Calculated properties

When NiPd₃Pt₄Si₈ in Pm ((001)-plane biaxial strain: +1%) is calculated with r2SCAN, the near-Fermi-level density of states (DOS, window half-width ≈ 0.4 eV) is 0.259 states/eV per atom and the ⟨σ∥⟩ (tension positive) is 2.933 GPa.